## Al<sub>2</sub>NP (P-4m2, tetragonal)
PBEsol+D4 results
formation energy: -0.81 eV per atom

## PtIn<sub>4</sub> (Pm-3m, cubic)
r2SCAN results
formation energy: -0.15 eV per atom